Calculated properties

Calculations on the point defect He_i in La6Ce3N10 [#12] with r²SCAN yield a binding energy of one added He atom of -0.28 eV, a volume that one added He atom takes up of 1.4 Å³ and a change of the cell's net moment with one He atom added of 0.00 μB.
With r²SCAN, we obtain for interstitial He in Sc2HfN [R-3m] (remark: in a cell of 24 atoms) a binding energy of one added He atom of -1.74 eV and a volume that one added He atom takes up of 4.2 Å³.